Task: estimate the HISS + one-dimensional multiphonon theory with HSE06 coupling result for nitrogen on the oxygen site neighboring interstitial hydrogen in β-gallium(III) oxide (space group C2/m) (3-fold Ga-coordinated O site, mean distance 1.87 Å, total magnetic moment 1 μB for q = +1 and 0 μB for q = 0, metastable configuration for q = +1) (remark: one charge is never the lowest (negative U); the host also self-traps holes; from an extrapolated curve; other routes probably dominate; such values missed their lab check badly, and real capture can be far faster).
Answer: direct multiphonon capture cross-section at 300 K (hole capture at charge 0) 1.3e-16 cm²